Relaxed structures from a DFT study of the etch step (*Si)2(*SiBr)SiBr + H2O(g) → (*Si)2SiBr(OH) + *SiHBr (H2O breaking the Si-Si dimer bond) on Si(100)-(2×1), with one Br on each dimer atom

They can include metastable forms, forms that only their symmetry keeps from distorting, and reference structures, such as a clean host or a free molecule. Many lattices were held, and may come from another functional. Learned potentials proposed many of the starting structures, and made any amorphous part.

A slab (8 Br, 18 H, 1 O and 56 Si atoms), relaxed in r2SCAN+rVV10 with the first 32 atoms held:
83
Lattice="10.8715 0 0 0 10.8715 0 0 0 27.5" pbc="T T F"
H 0.806 0.806 6.004
H 6.24 0.804 6
H 1.912 1.912 6.004
H 7.349 1.914 6
H 3.524 3.524 6.004
H 8.958 3.522 6
H 4.63 4.63 6.004
H 10.067 4.632 6
H 0.804 6.24 6
H 6.242 6.242 6.004
H 1.914 7.349 6
H 7.348 7.348 6.004
H 3.522 8.958 6
H 8.959 8.959 6.004
H 4.632 10.067 6
H 10.066 10.066 6.004
Si 0 0 6.927
Si 5.436 0 6.927
Si 2.718 2.718 6.927
Si 8.154 2.718 6.927
Si 0 5.436 6.927
Si 5.436 5.436 6.927
Si 2.718 8.154 6.927
Si 8.154 8.154 6.927
Si 4.077 1.359 8.286
Si 9.513 1.359 8.286
Si 1.359 4.077 8.286
Si 6.795 4.077 8.286
Si 4.077 6.795 8.286
Si 9.513 6.795 8.286
Si 1.359 9.513 8.286
Si 6.795 9.513 8.286
Si 8.135 0.019 9.64
Si 5.456 2.698 9.64
Si 10.852 2.74 9.64
Si 8.177 5.414 9.64
Si 2.697 5.456 9.639
Si 0.021 8.13 9.64
Si 5.417 8.172 9.64
Si 2.738 10.851 9.641
Si 1.362 1.364 10.92
Si 4.07 4.073 10.921
Si 6.803 6.797 10.92
Si 9.507 9.504 10.921
Si 6.799 1.361 11.069
Si 9.522 4.084 11.07
Si 1.35 6.785 11.07
Si 4.074 9.507 11.068
Si 5.438 5.435 12.23
Si -0.001 10.87 12.229
Si 2.701 2.734 12.254
Si 8.169 8.136 12.257
Si 8.163 2.725 12.461
Si 0 5.434 12.484
Si 2.709 8.142 12.461
Si 5.436 10.869 12.452
Si 9.583 1.296 13.71
Si 4.015 1.419 13.69
Si 6.734 4.142 13.709
Si 4.137 6.723 13.711
Si 6.856 9.448 13.697
Si 1.288 9.571 13.708
Si 1.411 4.023 13.773
Si 9.458 6.844 13.773
Si 2.237 0.483 14.906
Si 0.524 2.174 14.929
Si 4.949 3.196 14.909
Si 3.26 4.91 14.93
Si 7.608 5.956 14.928
Si 5.92 7.67 14.913
Si 10.344 8.696 14.927
Si 8.632 10.388 14.913
O 10.87 5.432 15.641
H 10.316 4.906 16.241
H 0.515 5.993 16.241
Br 8.091 0.03 17.005
Br 5.454 2.646 17
Br 5.427 8.212 17.011
Br 2.787 10.839 16.994
Br 0.009 2.534 17.081
Br 2.902 5.429 17.08
Br 7.972 5.431 17.079
Br 10.862 8.331 17.079
